Simulation summary

| Crystal | Symmetry | Functional | Film extinction coefficient at 365 nm | Film refractive index at 365 nm |
|---|---|---|---|---|
| BiTiRuO6 | P312 | r2SCAN with the gap of HSE06, with independent particles | 0.82 | 3.03 |
| nickel oxide Ni5O8 | R-3m, #166 | r2SCAN+U with the gap of HSE06, with independent particles | 1.38 | 3.71 |
| CoSnF6 | R-3 | r2SCAN with the gap of HSE06, with independent particles | 0.00 | 1.51 |
| monoclinic NbTe2 | C2/m | r2SCAN, with independent particles | 2.00 | 2.95 |